Simulation summary

Compound & Symmetry & Case & Method & Remark & Result \\
\hline
4H-SiC & P63mc & vacancy of Si next to interstitial H, in its lowest form at each charge & HSE06 & the spin is unsure; not checked against measurements & ε(0/1-) − E$_v$ 1.43 eV; pressure derivative of the (0/-1) level position above the valence-band maximum -6 meV/GPa; pressure coefficient of the depth of the (0/-1) charge transition level below the conduction band edge 9 meV/GPa \\
decomposition of HCl* to Cl* and H* on the (111) surface of NiSi$_2$, Si-terminated and precovered with 10.4 Si per nm² & - & 1.15 nm² cell & optB88-vdW//rev-vdW-DF2 & the same calculation in rev-vdW-DF2 missed its lab check on clean surfaces' barriers & activation energy (E$_a$) relative to the adsorbed reactant state 0.06 eV; transition-state energy relative to the separately adsorbed products 1.72 eV; E$_{TS}$ relative to the gas-phase reactant -0.39 eV; TS energy shift, covered minus clean surface, gas-referenced -0.41 eV \\
bare monoclinic HfO2(-111) & - & recoil ejection of Hf from the surface, kick along the outward normal to the Hf atom, which has 6 Hf-O bonds to the surface and lies 0.91 Å below the highest atom, 1.31 nm² cell at 0 K, one trajectory after a recoil of 17.38 eV, the departing fragment being the kicked atoms with any ligands that hung on them, less any that have broken away & r2SCAN molecular dynamics & - & force opposing the fragment's departure at 143.48 fs 3.39 eV/Å; force opposing the fragment's departure at 187.42 fs 0.95 eV/Å; force opposing the fragment's departure at 246.3 fs 0.55 eV/Å \\
reaction [Mn(C$_2$H$_4$NO$_2$)(H$_2$O)$_4$]⁺ + C$_2$H$_4$NO$_2$⁻ ⇌ [Mn(C$_2$H$_4$NO$_2$)$_2$(H$_2$O)$_2$] + 2 H$_2$O in aqueous solution & - & ligand, in any protonation state: glycinate & r2SCAN-D4/SMD//B3LYP-D4 with no outer waters & the same calculation in ωB97M-V/SMD missed its lab check; the method's mean absolute error on like measurements is 10.1 log units & log stability constant (log₁₀ K) at 25 °C 8.8 \\
amorphous In-Ga-Zn oxide (In:Ga:Zn = 5:1:3) & - & O atom (neighbours Zn at 1.90 Å (which has 4 O), In at 2.07 Å (5 O), In at 2.11 Å (5 O); 2.89 Å from the defect) at an O vacancy (charge +2; the missing O was bonded to 3 In and 1 Zn; nearest metals Zn at 2.1 Å, In at 2.5 Å, In at 2.6 Å, In at 2.8 Å and Zn at 3.1 Å) & r2SCAN with a full core hole & such values missed their lab check; a learned potential made the glass; includes a lasting rearrangement of the glass & O K-edge XANES onset shift (same atom, with defect minus without) -0.62 eV; O K-edge NEXAFS centroid shift referenced to the same atom without the defect 0.19 eV \\
diamond-cubic germanium & - & bismuth–carbon complex (BiGe–CGe), at the measured lattice, charge 0, C3v symmetry & RPBE & the cell may be too small & ⟨d(C–Ge)⟩ (defect C, 3 neighbors, 64-site cell, 1 k-point) 2.061 angstrom \\
Si(100)-(2×1), with one H on each dimer atom & - & reaction Si-H* + AlCl3 → Si-Cl* + AlHCl2 (ligand's swap with surface hydrogen), 1.18 nm² cell & r2SCAN+rVV10 & - & vibrational zero-point contribution to the energy barrier from the adsorbed state -0.02 eV; ZPE correction to the TS energy (relative to separated reactants) 0.00 eV; ZPE correction to the pre-reaction adsorption energy 0.01 eV; zero-point vibrational energy (ZPVE) correction to the energy of reaction, from separated reactants to separated products -0.03 eV \\
gaseous Hthd & - & name: 2,2,6,6-tetramethyl-3,5-heptanedione (enol) & G0W0@ωB97X-D3(BJ)//ωB97X-D3(BJ) & not checked against measurements & ionization energy of occupied level 19, counted from the highest, degenerate levels grouped 21.1 eV; ionization energy of occupied level 20, counted from the highest, degenerate levels grouped 22.5 eV; ionization energy of occupied level 21, counted from the highest, degenerate levels grouped 23.9 eV; ionization energy of occupied level 22, counted from the highest, degenerate levels grouped 26.0 eV; ionization energy of occupied level 23, counted from the highest, degenerate levels grouped 31.4 eV; ionization energy of occupied level 24, counted from the highest, degenerate levels grouped 32.7 eV \\
beta-silicon nitride & P6$_3$/m & iridium substituting for silicon (IrSi), charge -1, spin 1, about Cs symmetry, nucleus: N with 2 Si at 1.66 Å and 1 Ir at 2.03 Å, 2.03 Å from the atom with the most spin, mean of 2 alike & r2SCAN on HSE06 geometries & the ground state is unsure & ¹⁴N NQCC -1.81 MHz; local spin population from Voronoi analysis 0.155 electrons \\
a single W adatom on Cu(100) with a quarter monolayer of N & - & - & transition-state theory on PBEsol & not checked against measurements; the adatom is metastable, as it's lower once it enters or rearranges the surface; the added element's arrangement is assumed; the prefactor is assumed, and may be tenfold off & rate constant k$_{hop}$(25 °C) per path, easiest direction 1e-15 s⁻¹; rate constant k$_{hop}$(100 °C) per path, easiest direction 4.9e-10 s⁻¹; rate constant k$_{hop}$(250 °C) per path, easiest direction 0.0016 s⁻¹; rate constant k$_{hop}$(400 °C) per path, easiest direction 6.9 s⁻¹ \\
Pt(CH$_2$CHCH$_2$)$_2$ on Si-terminated PtSi(011) (cell axes b < a < c) pre-covered with 5.7 I/nm² & - & 1.58 nm² cell & r2SCAN+rVV10//rev-vdW-DF2 & a rough estimate, and no saddle & penetration barrier through the adlayer, relative to the gas-phase molecule 0.99 eV \\
gas-phase reaction [IrCl(cod)]2 → 2 IrCl(cod) & - & cod: 1,5-cyclooctadiene & a collision-limit estimate on ωB97M(2)//PBE0-D3(BJ) & not checked against measurements & upper-bound log10 k(p→∞) at 200 °C, with k in s⁻¹ -11.1; upper-bound log10 k(p→∞) at 300 °C, with k in s⁻¹ -5.5; upper-bound log10 k(p→∞) at 400 °C, with k in s⁻¹ -1.6 \\